Computed values

CH₃CH₂CH₂–TiSi₂(131) adsorption system (Strukturbericht C54 substrate, Si/Ti termination, Miller indices in the a < b < c setting) | optB88-vdW//rev-vdW-DF2 (remark: the same calculation in rev-vdW-DF2 missed its lab check) | formation energy (against CH4(g) and H2(g)): 1.08 eV